Simulation summary

WC run on Cd₂N₄SiSn (No. 7), shear strain of +4.5% between the [010] and [001] directions finished: conduction-band effective mass = 0.12 m0
vdW-DF2 run on BiLaO₆Sc₂ (No. 164) finished: conduction-band effective mass = 0.54 m0
PBE run on Ba₂O₉SrTi₃ (No. 65), -3.6% strain along [010], no Poisson relaxation finished: conduction-band effective mass = 0.58 m0
PBE run on AlCsH₄ (No. 119) finished: conduction-band effective mass = 0.48 m0
LDA run on AlGaIn₂N₄ (No. 6) finished: conduction-band effective mass = 0.13 m0
r2SCAN run on PtS₄Sn, 2D sheet, +1% uniaxial strain along the shortest lattice vector finished: conduction-band effective mass = 0.51 m0
PBE run on AlGaInN₃ (No. 156), biaxial ε∥ = +1.5%, (0001) plane finished: conduction-band effective mass = 0.15 m0
PBE+D4 run on AlGa₂N₃ (No. 186), shear strain of +1.12% between the [0001] and [11-20] directions finished: conduction-band effective mass = 0.22 m0
r2SCAN+D3(BJ) run on MgZnNBr (R3m), at 1 GPa finished: conduction-band effective mass = 0.19 m0
PBEsol run on MgAlSe2I (P2/m) finished: conduction-band effective mass = 0.16 m0
PBE run on PbMgFeH6 (F-43m) finished: conduction-band effective mass = 0.79 m0
PW91 run on AlO₃Sc (No. 155) (remark: doubtful) finished: conduction-band effective mass = 1.91 m0
PBEsol run on calcite (CCaO₃), biaxial ε∥ = +0.8%, (0001) plane finished: conduction-band effective mass = 1.74 m0
PBEsol run on MgO₇Zn₆ (No. 12), +1.2% uniaxial strain parallel to [010] finished: conduction-band effective mass = 0.20 m0
PBE run on BiCa₂NbO₆ (No. 25) (remark: doubtful) finished: conduction-band effective mass = 2.31 m0
GLLB-SC run on chalcopyrite GaLiTe₂ finished: conduction-band effective mass = 0.54 m0
WC+SOC run on cubic perovskite F₃RbZn finished: conduction-band effective mass = 0.42 m0
LDA run on Ge₂N₄Si (No. 9), -2% uniaxial strain parallel to [010] finished: conduction-band effective mass = 0.34 m0
r2SCAN run on O₆PbSnSrZr (No. 216) (remark: doubtful) finished: conduction-band effective mass = 0.40 m0
SCAN run on AsLi₆N (No. 187) finished: conduction-band effective mass = 0.31 m0
PBE+D3(BJ) run on ZnSiN2 (R3m), at 5 GPa finished: conduction-band effective mass = 0.24 m0
PBE run on Al₂GaIn₄P₇ (No. 160), pressurized to 0.5 GPa finished: conduction-band effective mass = 0.11 m0
r2SCAN run on RbKH4N2 (Pm), -1.5% uniaxial strain along [100] finished: conduction-band effective mass = 0.43 m0
GLLB-SC run on HfZrBr4Cl4 (P2) (remark: doubtful) finished: conduction-band effective mass = 1.97 m0